DFT results

r2SCAN+DMFT on the frontier bands at 600 K, paramagnetic run on beta-VTeO4 finished: paramagnetic band gap from DMFT on the frontier bands = 3.28 eV, long-lived μ_loc (DMFT, frontier bands) = 1 Bohr magnetons
r2SCAN+DMFT on the frontier bands at 600 K, paramagnetic run on AlVO3 [R-3] finished: paramagnetic band gap from DMFT on the frontier bands = 2.76 eV, long-lived μ_loc (DMFT, frontier bands) = 2 Bohr magnetons